Simulation summary

hydrogen interstitial defect in a-Ga-Zn-O, Ga/Zn = 1/5, number of atoms: 150, sample index: 4; r²SCAN + transition-state theory (remark: a learned potential made the glass; the activation energy is too high, to judge by measurements); log10 of the defect's diffusivity in cm²/s (charge +1, at 100 °C): -15.2; log10 of the defect's diffusivity in cm²/s (charge +1, at 200 °C): -12.2; log10 of the defect's diffusivity in cm²/s (charge +1, at 300 °C): -10.3; log10 of the defect's diffusivity in cm²/s (charge +1, at 400 °C): -9.0
hydrogen interstitial defect in a-In-Ga-O, In/Ga = 2/1, number of atoms: 180, sample index: 2; HSE06 (relaxed in HSE06) + transition-state theory with r²SCAN prefactors (remark: a learned potential made the glass; the activation energy is too high, to judge by measurements); log10 of the defect's diffusivity in cm²/s (charge +1, at 100 °C): -16.9; log10 of the defect's diffusivity in cm²/s (charge +1, at 200 °C): -13.6; log10 of the defect's diffusivity in cm²/s (charge +1, at 300 °C): -11.5; log10 of the defect's diffusivity in cm²/s (charge +1, at 400 °C): -10.1
H at an interstitial site in amorphous In-Ga-Zn oxide (In:Ga:Zn = 4:1:1 at. ratio), number of atoms: 174, sample index: 1; HSE06 + transition-state theory with r²SCAN prefactors (remark: a learned potential made the glass; the activation energy is too high, to judge by measurements); log10 of the defect's diffusivity in cm²/s (charge +1, at 100 °C): -22.1; log10 of the defect's diffusivity in cm²/s (charge +1, at 200 °C): -17.7; log10 of the defect's diffusivity in cm²/s (charge +1, at 300 °C): -14.8; log10 of the defect's diffusivity in cm²/s (charge +1, at 400 °C): -12.8
oxygen vacancy in amorphous In–Ga–Zn–O (In:Ga:Zn = 10:1:1), mean value over samples; DD-PBE0 + transition-state theory with r²SCAN prefactors (remark: a learned potential made the glass; not checked against measurements); log10 of the defect's diffusivity in cm²/s (charge +2, at 100 °C): -18.9; log10 of the defect's diffusivity in cm²/s (charge +2, at 200 °C): -15.3; log10 of the defect's diffusivity in cm²/s (charge +2, at 300 °C): -13.0; log10 of the defect's diffusivity in cm²/s (charge +2, at 400 °C): -11.3
interstitial H in amorphous In2O3, mean over samples; HISS + transition-state theory with r²SCAN prefactors (remark: a learned potential made the glass; the activation energy is too high, to judge by measurements); log10 of the defect's diffusivity in cm²/s (charge +1, at 100 °C): -19.1; log10 of the defect's diffusivity in cm²/s (charge +1, at 200 °C): -15.3; log10 of the defect's diffusivity in cm²/s (charge +1, at 300 °C): -12.9; log10 of the defect's diffusivity in cm²/s (charge +1, at 400 °C): -11.2
H at an interstitial site in amorphous In-Ga-Zn oxide (In:Ga:Zn = 1:3:6 at. ratio), number of atoms: 154, sample index: 5; DD-PBE0 + transition-state theory with r²SCAN prefactors (remark: a learned potential made the glass; the activation energy is too high, to judge by measurements; the highest saddle's energy is only estimated); log10 of the defect's diffusivity in cm²/s (charge +1, at 100 °C): -18.3; log10 of the defect's diffusivity in cm²/s (charge +1, at 200 °C): -14.9; log10 of the defect's diffusivity in cm²/s (charge +1, at 300 °C): -12.6; log10 of the defect's diffusivity in cm²/s (charge +1, at 400 °C): -11.0
oxygen vacancy in amorphous In–Ga–Zn–O (In:Ga:Zn = 1:1:2), number of atoms: 162, sample index: 4; DD-PBE0 + transition-state theory with r²SCAN prefactors (remark: a learned potential made the glass; not checked against measurements; corrected for the glass's own relaxation); log10 of the defect's diffusivity in cm²/s (charge +2, at 100 °C): -15.8; log10 of the defect's diffusivity in cm²/s (charge +2, at 200 °C): -13.0; log10 of the defect's diffusivity in cm²/s (charge +2, at 300 °C): -11.2; log10 of the defect's diffusivity in cm²/s (charge +2, at 400 °C): -10.0
interstitial H in amorphous Ga-Zn oxide (Ga:Zn = 1:2), mean over samples; DD-PBE0 + transition-state theory with r²SCAN prefactors (remark: a learned potential made the glass; the activation energy is too high, to judge by measurements); log10 of the defect's diffusivity in cm²/s (charge +1, at 100 °C): -19.8; log10 of the defect's diffusivity in cm²/s (charge +1, at 200 °C): -15.9; log10 of the defect's diffusivity in cm²/s (charge +1, at 300 °C): -13.4; log10 of the defect's diffusivity in cm²/s (charge +1, at 400 °C): -11.6